Computed values

crystal & symmetry & method & remark & energy of mixing from K2NiCl5 and Cs2NiCl5 in the I4mm structure [meV/atom] \\
\hline
CsKNiCl5 & Imm2 & PBEsol+SOC & doubtful: it includes the strain energy of another functional's geometry & 9.748 \\